DFT results

Mg-Ta co-doped wurtzite AlN with 33.3% Mg and 16.7% Ta on the cation sites (zero stress, one Al24Mg16Ta8N48 special quasirandom structure (SQS)) was studied in r²SCAN+rVV10 (remark: this method missed its lab check; functionals disagree widely), where its electromechanical coupling kt² equals 36.5 %.

Ca-Zr co-doped wurtzite GaN with 8.33% Ca and 8.33% Zr on the cation sites ((0001) growth plane, 0% biaxial strain, disorder represented by a single quasi-random Ga40Ca4Zr4N48 supercell) was studied in DFT (PBEsol) (remark: not checked against measurements), where its electromechanical coupling kt² equals 3.6 %.

Mg-Ti co-doped wurtzite AlN with 8.33% Mg and 8.33% Ti on the cation sites ((0001) growth plane, -2% biaxial strain, disorder represented by a single quasi-random Al40Mg4Ti4N48 supercell) was studied in DFT-LDA (remark: the same calculation in r2SCAN+rVV10 missed its lab check), where its electromechanical coupling kt² equals 6.5 %.

Within r²SCAN+rVV10, wurtzite Al0.75Sc0.25N with Ca on 2.08% of the cation sites and Hf on 2.08% of the cation sites (stress-free, one quasi-random Al34Sc12HfCaN48 cell) (remark: this method missed its lab check) is found to have an electromechanical coupling kt² of 15.8 %.